First-principles data

We ran r²SCAN on ZnNi$_5$Fe$_4$ (Pmmm, No. 47) and found that its average net Bader charge per Fe atom is 0.34 e, its average net Bader charge per Ni atom is -0.31 e and its average net Bader charge per Zn atom is 0.18 e. We ran r²SCAN on Zn$_2$AuMn (I4/mmm, No. 139) and found that its E$_f$ is -0.19 eV atom⁻¹.